| formula | case | method | remark | result |
|---|---|---|---|---|
| perovskite CaTiO₃ supercell of 8 formula units with 1 Ti replaced by Zn and another 2 by Nb | space group P1, fully optimized lattice, most stable atomic arrangement found | DFT-PBEsol | not checked against measurements | lowest Γ-point optical phonon frequency (40-atom cell, no LO-TO splitting) 58 1/cm; highest zone-centre optical phonon frequency in the 40-atom cell without LO-TO splitting 802 1/cm |
| RP-phase Sr₅Ti₄O₁₃ co-doped with 1 La at the Sr site and 1 Al at the Ti site per 2 f.u. | space group P1, fully optimized lattice, most stable atomic arrangement found | DFT-PBEsol | not checked against measurements | lowest Γ-point optical phonon frequency (44-atom cell, no LO-TO splitting) 26 1/cm; highest zone-centre optical phonon frequency in the 44-atom cell without LO-TO splitting 826 1/cm |